Simulation summary

- gaseous InF3(C2H4), name: (ethylene)trifluoroindium: G0W0@ωB97X-D3(BJ)//ωB97X-D3(BJ) (remark: not checked against measurements) binding energy of occupied level 2 (counted from the highest, with levels of like energy grouped) 13.4 eV, binding energy of occupied level 3 (counted from the highest, with levels of like energy grouped) 13.7 eV, binding energy of occupied level 4 (counted from the highest, with levels of like energy grouped) 14.3 eV, binding energy of occupied level 5 (counted from the highest, with levels of like energy grouped) 14.5 eV, binding energy of occupied level 6 (counted from the highest, with levels of like energy grouped) 15.0 eV, binding energy of occupied level 7 (counted from the highest, with levels of like energy grouped) 16.1 eV
- gaseous ZnMe2(NHMe2), name: (dimethylamine)dimethylzinc: G0W0@ωB97X-D3(BJ)//ωB97X-D3(BJ) (remark: not checked against measurements) binding energy of occupied level 2 (counted from the highest, with levels of like energy grouped) 9.2 eV, binding energy of occupied level 3 (counted from the highest, with levels of like energy grouped) 11.4 eV, binding energy of occupied level 4 (counted from the highest, with levels of like energy grouped) 12.6 eV, binding energy of occupied level 5 (counted from the highest, with levels of like energy grouped) 12.9 eV, binding energy of occupied level 6 (counted from the highest, with levels of like energy grouped) 12.9 eV, binding energy of occupied level 7 (counted from the highest, with levels of like energy grouped) 13.9 eV
- gaseous MgCp(NCO), name: (cyclopentadienyl)(isocyanato)magnesium: G0W0@ωB97X-D3(BJ)//ωB97X-D3(BJ) (remark: not checked against measurements) binding energy of occupied level 2 (counted from the highest, with levels of like energy grouped) 10.3 eV, binding energy of occupied level 3 (counted from the highest, with levels of like energy grouped) 13.6 eV, binding energy of occupied level 4 (counted from the highest, with levels of like energy grouped) 14.1 eV, binding energy of occupied level 5 (counted from the highest, with levels of like energy grouped) 14.3 eV, binding energy of occupied level 6 (counted from the highest, with levels of like energy grouped) 14.8 eV, binding energy of occupied level 7 (counted from the highest, with levels of like energy grouped) 15.3 eV
- gaseous InH3(NH3), name: amminetrihydridoindium: G0W0@ωB97X-D3(BJ)//ωB97X-D3(BJ) (remark: not checked against measurements) binding energy of occupied level 2 (counted from the highest, with levels of like energy grouped) 11.9 eV, binding energy of occupied level 3 (counted from the highest, with levels of like energy grouped) 14.7 eV, binding energy of occupied level 4 (counted from the highest, with levels of like energy grouped) 18.3 eV, binding energy of occupied level 5 (counted from the highest, with levels of like energy grouped) 23.4 eV, binding energy of occupied level 6 (counted from the highest, with levels of like energy grouped) 29.4 eV
- gaseous SnMe3(NH2), name: amidotrimethyltin: G0W0@ωB97X-D3(BJ)//ωB97X-D3(BJ) (remark: not checked against measurements) binding energy of occupied level 2 (counted from the highest, with levels of like energy grouped) 10.4 eV, binding energy of occupied level 3 (counted from the highest, with levels of like energy grouped) 11.8 eV, binding energy of occupied level 4 (counted from the highest, with levels of like energy grouped) 13.9 eV, binding energy of occupied level 5 (counted from the highest, with levels of like energy grouped) 14.2 eV, binding energy of occupied level 6 (counted from the highest, with levels of like energy grouped) 15.5 eV, binding energy of occupied level 7 (counted from the highest, with levels of like energy grouped) 15.7 eV
- gaseous InMe2Ph, name: dimethyl(phenyl)indium: G0W0@ωB97X-D3(BJ)//ωB97X-D3(BJ) (remark: not checked against measurements) binding energy of occupied level 2 (counted from the highest, with levels of like energy grouped) 9.1 eV, binding energy of occupied level 3 (counted from the highest, with levels of like energy grouped) 9.4 eV, binding energy of occupied level 4 (counted from the highest, with levels of like energy grouped) 11.9 eV, binding energy of occupied level 5 (counted from the highest, with levels of like energy grouped) 12.3 eV, binding energy of occupied level 6 (counted from the highest, with levels of like energy grouped) 12.4 eV, binding energy of occupied level 7 (counted from the highest, with levels of like energy grouped) 13.7 eV
- gaseous PbH4, name: lead tetrahydride: G0W0@ωB97X-D3(BJ)//ωB97X-D3(BJ) (remark: not checked against measurements) binding energy of occupied level 2 (counted from the highest, with levels of like energy grouped) 18.3 eV
- gaseous GaI3, name: gallium triiodide: G0W0@ωB97X-D3(BJ)//ωB97X-D3(BJ) (remark: not checked against measurements) binding energy of occupied level 2 (counted from the highest, with levels of like energy grouped) 10.2 eV, binding energy of occupied level 3 (counted from the highest, with levels of like energy grouped) 10.9 eV, binding energy of occupied level 4 (counted from the highest, with levels of like energy grouped) 11.8 eV, binding energy of occupied level 5 (counted from the highest, with levels of like energy grouped) 14.7 eV, binding energy of occupied level 6 (counted from the highest, with levels of like energy grouped) 21.2 eV, binding energy of occupied level 7 (counted from the highest, with levels of like energy grouped) 21.9 eV
- gaseous InMeF(dmp), name: (3-dimethylaminopropyl)fluoro(methyl)indium: G0W0@ωB97X-D3(BJ)//ωB97X-D3(BJ) (remark: not checked against measurements) binding energy of occupied level 2 (counted from the highest, with levels of like energy grouped) 9.8 eV, binding energy of occupied level 3 (counted from the highest, with levels of like energy grouped) 10.9 eV, binding energy of occupied level 4 (counted from the highest, with levels of like energy grouped) 11.7 eV, binding energy of occupied level 5 (counted from the highest, with levels of like energy grouped) 12.2 eV, binding energy of occupied level 6 (counted from the highest, with levels of like energy grouped) 12.4 eV, binding energy of occupied level 7 (counted from the highest, with levels of like energy grouped) 13.0 eV
- gaseous Bi(SH)3, name: tris(sulfanyl)bismuth: G0W0@ωB97X-D3(BJ)//ωB97X-D3(BJ) (remark: not checked against measurements) binding energy of occupied level 2 (counted from the highest, with levels of like energy grouped) 9.5 eV, binding energy of occupied level 3 (counted from the highest, with levels of like energy grouped) 9.9 eV, binding energy of occupied level 4 (counted from the highest, with levels of like energy grouped) 10.5 eV, binding energy of occupied level 5 (counted from the highest, with levels of like energy grouped) 11.2 eV, binding energy of occupied level 6 (counted from the highest, with levels of like energy grouped) 11.5 eV, binding energy of occupied level 7 (counted from the highest, with levels of like energy grouped) 13.5 eV
- gaseous SnMe3(CH2tBu), name: trimethyl(neopentyl)tin: G0W0@ωB97X-D3(BJ)//ωB97X-D3(BJ) (remark: not checked against measurements) binding energy of occupied level 2 (counted from the highest, with levels of like energy grouped) 9.9 eV, binding energy of occupied level 3 (counted from the highest, with levels of like energy grouped) 11.5 eV, binding energy of occupied level 4 (counted from the highest, with levels of like energy grouped) 11.9 eV, binding energy of occupied level 5 (counted from the highest, with levels of like energy grouped) 13.0 eV, binding energy of occupied level 6 (counted from the highest, with levels of like energy grouped) 13.6 eV, binding energy of occupied level 7 (counted from the highest, with levels of like energy grouped) 14.0 eV
- gaseous MgCpPh, name: (cyclopentadienyl)(phenyl)magnesium: G0W0@ωB97X-D3(BJ)//ωB97X-D3(BJ) (remark: not checked against measurements) binding energy of occupied level 2 (counted from the highest, with levels of like energy grouped) 9.1 eV, binding energy of occupied level 3 (counted from the highest, with levels of like energy grouped) 9.1 eV, binding energy of occupied level 4 (counted from the highest, with levels of like energy grouped) 11.6 eV, binding energy of occupied level 5 (counted from the highest, with levels of like energy grouped) 12.0 eV, binding energy of occupied level 6 (counted from the highest, with levels of like energy grouped) 13.0 eV, binding energy of occupied level 7 (counted from the highest, with levels of like energy grouped) 13.3 eV
- gaseous TeMe(NCO), name: (isocyanato)(methyl)tellurium: G0W0@ωB97X-D3(BJ)//ωB97X-D3(BJ) (remark: not checked against measurements) binding energy of occupied level 2 (counted from the highest, with levels of like energy grouped) 10.7 eV, binding energy of occupied level 3 (counted from the highest, with levels of like energy grouped) 11.5 eV, binding energy of occupied level 4 (counted from the highest, with levels of like energy grouped) 12.4 eV, binding energy of occupied level 5 (counted from the highest, with levels of like energy grouped) 14.6 eV, binding energy of occupied level 6 (counted from the highest, with levels of like energy grouped) 15.2 eV, binding energy of occupied level 7 (counted from the highest, with levels of like energy grouped) 15.7 eV
- gaseous GaMe2(CH2tBu), name: dimethyl(neopentyl)gallium: G0W0@ωB97X-D3(BJ)//ωB97X-D3(BJ) (remark: not checked against measurements) binding energy of occupied level 2 (counted from the highest, with levels of like energy grouped) 9.7 eV, binding energy of occupied level 3 (counted from the highest, with levels of like energy grouped) 11.4 eV, binding energy of occupied level 4 (counted from the highest, with levels of like energy grouped) 11.9 eV, binding energy of occupied level 5 (counted from the highest, with levels of like energy grouped) 12.9 eV, binding energy of occupied level 6 (counted from the highest, with levels of like energy grouped) 13.2 eV, binding energy of occupied level 7 (counted from the highest, with levels of like energy grouped) 13.6 eV
- gaseous Sn(NMe2)2, name: bis(dimethylamido)tin: G0W0@ωB97X-D3(BJ)//ωB97X-D3(BJ) (remark: not checked against measurements) binding energy of occupied level 2 (counted from the highest, with levels of like energy grouped) 8.5 eV, binding energy of occupied level 3 (counted from the highest, with levels of like energy grouped) 8.9 eV, binding energy of occupied level 4 (counted from the highest, with levels of like energy grouped) 11.1 eV, binding energy of occupied level 5 (counted from the highest, with levels of like energy grouped) 12.8 eV, binding energy of occupied level 6 (counted from the highest, with levels of like energy grouped) 13.5 eV, binding energy of occupied level 7 (counted from the highest, with levels of like energy grouped) 14.6 eV